Calculated properties

r²SCAN shifted to the HSE06 gap run on ZrCa7N6 (space group Ibam, #72) finished: refractive index at 589 nm (along a) = 2.55, refractive index at 589 nm (along b) = 2.51, refractive index at 589 nm (along c) = 2.50
r²SCAN+rVV10 shifted to the HSE06 gap run on URb4S5 (space group I4, #79) finished: refractive index at 589 nm (across c) = 2.31, refractive index at 589 nm (along c) = 2.14
r²SCAN+U shifted to the HSE06 gap run on Cr3Co3Te2O16 (space group Cm, #8) finished: refractive index at 589 nm (at 4° from b) = 1.75, refractive index at 589 nm (nearly perpendicular to the ab plane) = 2.16, refractive index at 589 nm (at 4° from a) = 3.33
r²SCAN+U shifted to the HSE06 gap run on MnFe3P4O16 (space group Pc, #7) finished: refractive index at 589 nm (at 31° from c) = 1.87, refractive index at 589 nm (at 20° from a) = 1.88, refractive index at 589 nm (along b) = 1.93
r²SCAN shifted to the HSE06 gap run on ZnGa3ON3 (space group P1) finished: refractive index at 589 nm (along a) = 2.25, refractive index at 589 nm (nearly perpendicular to the ac plane) = 2.31, refractive index at 589 nm (at 6° from c) = 2.32
r²SCAN shifted to the HSE06 gap run on NaGaNbP3O12 (space group R3c, #161) finished: refractive index at 589 nm (across c) = 1.76, refractive index at 589 nm (along c) = 1.77
r²SCAN+rVV10 shifted to the HSE06 gap run on K3PrTm2Te6 (space group C2/m) finished: refractive index at 589 nm (perpendicular to the ab plane) = 2.57, refractive index at 589 nm (along b) = 2.89, refractive index at 589 nm (along a) = 2.89
r²SCAN+U shifted to the HSE06 gap run on tetragonal CoBiO3 finished: refractive index at 589 nm (across c) = 2.47, refractive index at 589 nm (along c) = 2.61
r²SCAN shifted to the HSE06 gap run on Ba3GeO5 (space group P4/ncc) finished: refractive index at 589 nm (across c) = 1.90, refractive index at 589 nm (along c) = 1.91 [measured: Ba3GeO5 (tetragonal): refractive index = 1.9 (at 589 nm, least principal value)]
r²SCAN+U+rVV10 shifted to the HSE06 gap run on TiUBr6 (space group C2/m, #12) finished: refractive index at 589 nm (at 54° from a) = 0.03, refractive index at 589 nm (along b) = 1.95, refractive index at 589 nm (at 35° from c) = 2.18
r²SCAN+U shifted to the HSE06 gap run on La2MnSbO7 (space group Imma) finished: refractive index at 589 nm (along a) = 2.27, refractive index at 589 nm (along b) = 2.12, refractive index at 589 nm (along c) = 2.16
r²SCAN+rVV10 shifted to the HSE06 gap run on ThPm3Rb3Se8 (space group R-3m, #166) finished: refractive index at 589 nm (across c) = 2.49, refractive index at 589 nm (along c) = 2.27